First-principles data

| Formula | System | Method | Remark | Total energy with respect to the AcBbA BcCaB configuration [meV per unit cell] |
|---|---|---|---|---|
| bilayer of α-In2Se3-type In2S3 (fourfold side down) on α-In2Se3-type In2S3 (fourfold side up) midway between AcBbA BcCaB and AcBbA CaAbC stacking | biaxially strained by +2%, stacking written from the bottom layer up, anion sites capitalized | HSE06-D3(BJ) on r2SCAN+rVV10 geometries | not checked against measurements; a layer's own planes slip at some shifts, so it may keep its form only by symmetry; sensitive to the layer spacing, which this method didn't relax | 32.55 |